Simulation summary

reaction AlH(acac)* → Al(acac)* + H* on Al/Ir-terminated IrAl(110), acac: acetylacetonate by harmonic transition-state theory on rev-vdW-DF2 (remark: this method missed its lab check on barriers; a bond is so stretched that an adsorbate may be little more than its pieces) → log10 of the forward rate constant in s⁻¹ (200 °C) 11.9, log10 of the forward rate constant in s⁻¹ (300 °C) 12.1, log10 of the forward rate constant in s⁻¹ (400 °C) 12.3
SiFI$_2$(ads) → SiFI(ads) + I(ads) on Si-terminated Mo$_3$Si(110) by harmonic transition-state theory on rev-vdW-DF2 (remark: this method missed its lab check on barriers) → log10 of the forward rate constant in s⁻¹ (200 °C) 10.4, log10 of the forward rate constant in s⁻¹ (300 °C) 10.8, log10 of the forward rate constant in s⁻¹ (400 °C) 11.1, log10 of the backward rate constant in s⁻¹ (300 °C, per site at unit coverages) 11.8
H$_2$O(a) + Cl(a) → HCl(a) + OH(a) step on a β-Mo$_2$N(001) slab with both Mo and N in the terminating layer by harmonic transition-state theory on optB88-vdW//rev-vdW-DF2 (remark: the same calculation in rev-vdW-DF2 missed its lab check on barriers; a lower minimum lies just before the saddle) → log10 of the forward rate constant in s⁻¹ (200 °C, per site at unit coverages) 0.2, log10 of the forward rate constant in s⁻¹ (300 °C, per site at unit coverages) 2.4, log10 of the forward rate constant in s⁻¹ (400 °C, per site at unit coverages) 4.0
reaction Ti(N(CH3)2)Cl2* → TiCl2* + N(CH3)2* on Si/Ti-terminated C54-TiSi2(131) (axes a < b < c) by harmonic transition-state theory on optB88-vdW//rev-vdW-DF2 (remark: the same calculation in rev-vdW-DF2 missed its lab check on barriers) → log10 of the forward rate constant in s⁻¹ (200 °C) -0.5, log10 of the forward rate constant in s⁻¹ (300 °C) 1.7, log10 of the forward rate constant in s⁻¹ (400 °C) 3.1, log10 of the backward rate constant in s⁻¹ (300 °C, per site at unit coverages) 2.6
surface reaction AlH(N(CH$_3$)$_3$)(ads) → Al(N(CH$_3$)$_3$)(ads) + H(ads) on CoAl(110) with Al/Co termination by harmonic transition-state theory on r2SCAN+rVV10//rev-vdW-DF2 (remark: the same calculation in rev-vdW-DF2 missed its lab check on barriers; the slab's lower magnetic state isn't used) → log10 of the forward rate constant in s⁻¹ (200 °C) 13.0, log10 of the forward rate constant in s⁻¹ (300 °C) 13.0, log10 of the forward rate constant in s⁻¹ (400 °C) 13.1, log10 of the backward rate constant in s⁻¹ (300 °C, per site at unit coverages) 10.8
AlBrI(ads) → AlI(ads) + Br(ads) on Al-terminated Al$_3$Ta(110) by harmonic transition-state theory on RPBE//rev-vdW-DF2 → log10 of the forward rate constant in s⁻¹ (200 °C) 7.6, log10 of the forward rate constant in s⁻¹ (300 °C) 8.4, log10 of the forward rate constant in s⁻¹ (400 °C) 9.0
reaction SiH2Cl2* → SiH2Cl* + Cl* on Ni/Si-terminated NiSi(111) precovered with 1.9 acac per nm², 1.54 nm² cell, acac: acetylacetonate by harmonic transition-state theory on rev-vdW-DF2 (remark: this method missed its lab check on clean surfaces' barriers) → log10 of the forward rate constant in s⁻¹ (200 °C) 10.9, log10 of the forward rate constant in s⁻¹ (300 °C) 11.1, log10 of the forward rate constant in s⁻¹ (400 °C) 11.3, log10 of the backward rate constant in s⁻¹ (300 °C, per site at unit coverages) 2.6, log10 of the reaction probability per collision from the gas (300 °C, if the layer doesn't block it) -1.1
CH$_3$CCCCH$_3$(a) → CH$_3$CC(a) + CH$_3$C(a), NiAl(110), Al/Ni termination by harmonic transition-state theory on r2SCAN+rVV10//rev-vdW-DF2 (remark: the same calculation in rev-vdW-DF2 missed its lab check on barriers) → log10 of the forward rate constant in s⁻¹ (200 °C) -0.2, log10 of the forward rate constant in s⁻¹ (300 °C) 2.2, log10 of the forward rate constant in s⁻¹ (400 °C) 3.9, log10 of the backward rate constant in s⁻¹ (300 °C, per site at unit coverages) 3.1